{"compound": "BaSrICl3", "space_group": "R3m", "method": "PET-OMat-S (machine-learned potential)", "E_f [eV per atom]": -2.49}
{"compound": "NbCo₅", "space_group": "Cmmm", "method": "r2SCAN+rVV10", "electronic density of states near the Fermi level (within about 0.2 eV) [states/eV per atom]": 0.645, "spin polarisation in the vicinity of the Fermi level [%]": -60.56, "maximum site-projected spin moment [μB]": 1.756}
{"compound": "Sc2MoAlGa2", "space_group": "C2/m", "method": "HSE06", "electronic density of states near the Fermi level (within about 0.4 eV) [states/eV per atom]": 0.495, "isotropic shear modulus μ (Hill approximation) [GPa]": 73.33, "modulus of elasticity (Hill average) [GPa]": 182.0, "largest normal-mode wavenumber at the simulation cell's Brillouin-zone center [cm⁻¹]": 392.4, "ΔE_mix vs. R3̄m Sc₂MoAl₃ and R3̄m Sc₂MoGa₃ [meV atom⁻¹]": -6.719, "polycrystalline Poisson's ratio ν (Hill average)": 0.241}
{"compound": "Hf₃Se₂S₃Te", "space_group": "P1", "method": "rVV10", "E_f [eV per atom]": -1.39}
{"compound": "Cs₂RbRhF₆", "space_group": "R3̄", "system": "+2.25% [112̄0]/[0001] shear strain", "method": "PET-MAD-S 1.6 (machine-learned potential)", "remark": "doubtful", "energy relative to the unstrained structure [meV atom⁻¹]": 0.774, "shear component of the stress tensor [GPa]": 0.552}
{"compound": "Y₂Au₂In", "space_group": "Cmmm", "method": "r2SCAN+SOC", "E_f [eV per atom]": -0.90}
{"compound": "NiIn₂", "space_group": "Fm3̄m", "method": "r2SCAN", "electron-phonon interaction constant lambda": 0.268, "300 K electron mean free path [nm]": 18.01}
{"compound": "Ag2CdSiSSe3", "space_group": "Cm", "method": "LDA", "theoretical bandgap [eV]": 0.23}
{"compound": "Na2Li2CaP2", "space_group": "R-3m", "system": "-1.6% uniaxial strain along [1-100]", "method": "PET-OMAD-S+D3(BJ) (machine-learned potential)", "mean atomic volume [A^3/atom]": 17.8}
{"compound": "CoNi5", "space_group": "Cmmm", "system": "on the lattice of CoCu5", "method": "PBEsol", "net magnetic moment μ [Bohr magnetons per atom]": 0.84}
{"compound": "Cs2AuCdI", "space_group": "P4/nmm", "system": "at 4 GPa", "method": "r2SCAN", "remark": "without LO-TO splitting", "highest optical phonon frequency at Γ [cm⁻¹]": 124}
{"compound": "Ba₂CuO₂F₂", "space_group": "I4/mmm", "system": "+3.6% [110]/[001] shear strain", "method": "SevenNet-l3i5 (machine-learned potential)", "remark": "doubtful: the differences between the cells may be largely numerical noise or rounding; without LO-TO splitting", "highest optical phonon frequency at Γ [cm⁻¹]": 469}
{"compound": "HfMoSe₂Te₂", "space_group": "P6̄m2", "method": "HSE06", "electronic density of states near the Fermi level (within about 0.2 eV) [states/eV per atom]": 0.238}
{"compound": "Ba5CaSr2Ta4O18", "space_group": "P-6", "method": "MACE-MPA-0 (machine-learned potential)", "mean atomic volume [A^3/atom]": 16.8}
{"compound": "Li₂IrGa", "space_group": "F4̄3m", "method": "r2SCAN", "electron-phonon interaction constant lambda": 0.287, "300 K electron mean free path [nm]": 15.57}
{"compound": "MgYSn₂", "space_group": "P4/mmm", "method": "HSEsol", "bulk modulus [GPa]": 64}
{"compound": "YSi₂TaO₈", "space_group": "I4̄m2", "method": "GAM", "remark": "doubtful: it includes the strain energy of another functional's geometry", "E_f [eV per atom]": -2.61}
{"compound": "Rb₃At₂IBr₃Cl₃", "space_group": "Cm", "method": "r2SCAN", "remark": "doubtful: two programs disagree under PBEsol", "unit-cell edge length a [Å]": 17.60}
{"compound": "CsLiZnSe₂", "space_group": "I4̄m2", "method": "LDA", "remark": "doubtful: it includes the strain energy of another functional's geometry", "E_f [eV per atom]": -1.11}
{"compound": "CuPO₂", "space_group": "I4̄2d", "method": "r2SCAN", "electronic density of states near the Fermi level (within about 0.2 eV) [states/eV per atom]": 0.375}
{"compound": "ordered Rb₀.₅K₀.₅TlAu₂Te₂", "space_group": "C2/m", "method": "PET-MAD-S 1.6 (machine-learned potential)", "E_f [eV per atom]": -0.50}
{"compound": "MgZr₄Cu", "space_group": "P4/mmm", "method": "HSE06", "mean atomic volume [A^3/atom]": 21.5}
{"compound": "Nb₂CN", "space_group": "Pmma", "method": "rMS-RPBEl", "theoretical bandgap [eV]": 0.00}
{"compound": "AuCd2AlSe4", "space_group": "I-42m", "method": "HSE06", "mean atomic volume [A^3/atom]": 26.6}